Crystal	Space group	System	Method	Remark	Result
rutile SnO$_2$(110) bearing terminal and bridging OH at 4.7 and 4.7 nm⁻² respectively	-	surface O atom (bonded to 2 Sn, and to Sn of the adsorbate; 0.6 Å below the adsorbate-free surface's top heavy atom) beside the adsorbed product of the step (O)2Sn(NMe2)2* + H2O → (O)2Sn(NMe2)(OH)* + HNMe2 (earlier: Sn(NMe2)4 binds at O-H and loses NMe2 as HNMe2, then the grafted group loses NMe2 as HNMe2 to another O-H), at a coverage of 0.78/nm²	r2SCAN+rVV10	one NMe2 had taken a further hydrogen beforehand, which the equation doesn't show; the product may have lower forms	smallest bonded O–Sn distance 2.10 Å; length of the longest oxygen–tin bond 2.15 Å; interatomic distance of the O-Sn bond (substrate to adsorbate) 2.11 Å
aluminum nitride (AlN)	P6$_3$mc	ordered substitutional alloy with B occupying 1/8 of the Al sites, wurtzite, charge-neutral Al$_7$BN$_8$ supercell, space group P3m1, uniaxial tension along [0001], other stress components relaxed	DFT (r2SCAN)	the structure may change to another form before the highest stress	ε$_{trans}$ (⊥ load, ⊥ [2-1-10]) at ε$_{axial}$ = +14.4% -1.6 %; ε$_{trans}$ (⊥ load, ⊥ [2-1-10]) at ε$_{axial}$ = +14.7% -1.7 %; ε$_{trans}$ (⊥ load, ⊥ [2-1-10]) at ε$_{axial}$ = +15.3% -1.7 %; ε$_{trans}$ (⊥ load, ⊥ [2-1-10]) at ε$_{axial}$ = +16.6% -1.7 %; ε$_{trans}$ (⊥ load, ⊥ [2-1-10]) at ε$_{axial}$ = +17.8% -1.7 %; ε$_{trans}$ (⊥ load, ⊥ [2-1-10]) at ε$_{axial}$ = +18.4% -1.7 %
α-cristobalite SiO$_2$(101) surface with 4.9 single silanol groups per nm²	-	loss peak (mostly the antisymmetric C-H stretch of CH3 bonded to O) in the infrared difference spectrum (after less before, reacting groups only, field normal to the surface, 20 cm-1 line width) of the step O-Hf(OMe)3* + H2O → O-Hf(OH)(OMe)2* + MeOH (earlier: Hf(OMe)4 monomer binds at O-H and loses OMe as MeOH), cell area 1.6 nm²	r2SCAN+rVV10	not checked against measurements; the product may have lower forms	IR intensity loss per cell (equivalent single line of the same peak height) 11 km/mol
amorphous In-Ga oxide (In:Ga = 1:2)	-	O atom (bonded to 2 In and 1 Ga; 3.20 Å from the defect) at an O vacancy (charge +2; the missing O was bonded to 1 In and 2 Ga; nearest metals Ga at 2.1 Å, Ga at 2.2 Å, In at 2.9 Å, In at 3.3 Å and Ga at 3.4 Å)	DFT (r2SCAN)	not checked against measurements; a learned potential made the glass; without the cell's charged background, about 0.2 eV higher per unit of positive charge; with the core hole its sign may differ	initial-state contribution to the O 1s binding energy shift from the average over O atoms in the defect-free film 0.20 eV; ΔE$_B$(O 1s, initial state) with respect to the same site in the defect-free cell 0.56 eV
gaseous SnH2(OMe2)	-	name: (dimethyl ether)dihydridotin	binary-encounter-Bethe (BEB) theory on G0W0 levels//ωB97X-D3(BJ)	not checked against measurements	Maxwellian EII rate coefficient at kT_e = 2 eV 1e-15 m³/s; Maxwellian EII rate coefficient at kT_e = 3 eV 5.8e-15 m³/s; Maxwellian EII rate coefficient at kT_e = 5 eV 2.8e-14 m³/s; Maxwellian EII rate coefficient at kT_e = 10 eV 1.2e-13 m³/s
otherwise Cl-covered Ge(001) with a (2×1) reconstruction	-	reaction CH3* + H* → CH4(g) (recombinative desorption) at the two atoms of one dimer (Ge-CH3 and Ge-H), 2.56 nm² surface cell	RPBE//r2SCAN+rVV10	r2SCAN+rVV10 missed its lab check on barriers	activation barrier relative to the start of the reaction pathway 2.14 eV; reverse activation energy from the adsorbed products 1.62 eV
polar orthorhombic hafnium dioxide	Pca2$_1$	Ti$_{Hf}$-H$_{i}$ associate, charge -2, spin 1/2, about C1 symmetry, nucleus: O with 1 Ti at 2.12 Å and 3 Hf at 2.13 to 2.23 Å, 2.12 Å from the atom with the most spin	r2SCAN on HSE06 geometries	the electron may be partly the host's own	eQV_zz/h at the ¹⁷O nucleus -0.95 MHz; atomic spin population (Voronoi partitioning) 0.014 electrons
In$_2$O$_3$ in the amorphous state	-	O atom (bonded to 4 In; 3.21 Å from the defect) at two interstitial H from a split H2 (charge 0; as one H on metal and a hydroxyl; the metals nearest to either H are In at 1.7 Å, In at 2.7 Å, In at 2.8 Å, In at 2.9 Å and In at 3.2 Å)	DFT (r2SCAN)	not checked against measurements; a learned potential made the glass; includes a lasting rearrangement of the glass; with the core hole its sign may differ	initial-state contribution to the O 1s binding energy shift from the average over O atoms in the defect-free film -0.03 eV; ΔE$_B$(O 1s, initial state) with respect to the same site in the defect-free cell 0.15 eV
Ru-substituting Ti at the [001] symmetric tilt Σ5 (210) grain boundary in CsCl-type RuAl	-	Ru substitutional site, 0.5 Å off the boundary plane, 1 solute/1.19 nm²	DFT (r2SCAN)	not checked against measurements	solute segregation energy, referenced to a substitutional site in bulk RuAl (negative values favour segregation) -0.63 eV
H-covered GaAs(110) at a coverage of 3.0 H atoms/nm², starting from the clean surface	-	removal of one surface atom as AsH3(g), 1.35 nm² surface cell	r2SCAN+rVV10	not checked against measurements; an upper bound	ΔE$_{rem}$ (minimum over sites found, any ligands supplied by the surface) 2.78 eV
InF3(01-12)	-	reaction In(CF3COO)* + 2 F* → In vacancy + InF2(CF3COO)(g) at a top In atom (originally bonded to 6 F), 1.17 nm² cell	rev-vdW-DF2//r2SCAN+rVV10	not checked against measurements	energy change on desorption of the etch product 4.44 eV
reaction Ru(PhEt)(chd)* → Ru(PhEt)* + chd* on Ru(10-15) precovered with 11.8 H per nm²	-	1.69 nm² cell, PhEt: ethylbenzene, chd: 1,3-cyclohexadiene	r2SCAN+rVV10//rev-vdW-DF2	the same calculation in rev-vdW-DF2 missed its lab check on clean surfaces' barriers; the barrier may be far too high, as the top wasn't joined to the reactant; any barrier to entering the layer is left out; no saddle, as the path falls straight to the products	top of the proposed energy profile, with the gas-phase reactant as the zero of energy -3.58 eV
hafnium mononitride (HfN)	Fm-3m	freestanding [110]-oriented nanowire, 1.28 nm in diameter,, 36-atom Hf$_{18}$N$_{18}$ repeat unit	RPBE on rescaled r2SCAN geometries	this method missed its lab check on elements' work functions	WF 3.54 eV
the second transition state in the aqueous cleavage of the Si-Si bond of SiH(SiH3)2-SiH3 (a cluster model of silicon) by HF	-	1 further explicit water, etchant at 1 mol/L, associative path; at this point: Si-Si breaks and H transfer	ωB97M-V/SMD//B3LYP-D4	-	Wiberg bond index (WBI) for the Si-Si bond to the departing group 0.40; IAO charge on the central Si atom 0.59 e; IAO charge on the leaving Si -0.10 e
the reaction Al(N(CH3)2)2(dmap)* → Al(N(CH3)2)2* + dmap* on Al-terminated NiAl(100)	-	dmap: 1-dimethylamino-2-propoxide	optB88-vdW//rev-vdW-DF2	the same calculation in rev-vdW-DF2 missed its lab check	activation energy from the adsorbed reactant 0.42 eV; saddle-point energy with respect to the gaseous reactant -3.06 eV
(0001)-oriented β-Si$_3$N$_4$ with surface concentrations of 6.0 × 10¹⁴ NH$_2$/cm² and 6.0 × 10¹⁴ NH/cm²	-	surface N atom (bonded to H and Si, and to Si of the adsorbate; accepting an H bond from N, donating an H bond to N; 0.1 Å above the adsorbate-free surface's top heavy atom) beside the adsorbed product of the step N-H* + SiH(NMe2)3 → N-Si(NMe2)3* + H2, at a coverage of 0.67/nm²	r2SCAN+rVV10	the product may have lower forms	N–H bond length 1.03 Å; N–Si bond length 1.74 Å; interatomic distance of the N-Si bond (substrate to adsorbate) 1.72 Å; H···A contact length of the accepted hydrogen bond (D = N) 2.36 Å; H···N distance of the donated hydrogen bond 1.98 Å